Simulation summary

## amorphous HfO2 with 6.7×10¹⁴ OH/cm², GeH4 adsorbed, 1.19 nm² cell
r²SCAN+rVV10 results
remark: one patch of a glass that a learned potential made
shortest adsorbate–surface H–Hf distance (H of the adsorbate, Hf of the surface): 2.61 Å
Bader net charge of the adsorbate: 0.01 e